First-principles data

| formula | space group | case | theory | remark | ⁷⁵As isotropic hyperfine coupling constant a_iso [MHz] | axial component T of the As-75 hyperfine tensor (A∥ = a_iso + 2T) [MHz] |
|---|---|---|---|---|---|---|
| zinc-blende GaAs | F-43m | Sn on Ga's site next to a vacancy of As, charge +1, spin 1/2, about Cs symmetry, nucleus: As with 3 Ga at 2.44 to 2.46 Å and 1 Sn at 2.73 Å, 5.99 Å from the atom with the most spin | HSE | this charge is never the stable one; the isotropic part lacks core polarization; in a test radical the isotropic part was over 25% off the all-electron value | 258 | 24.7 |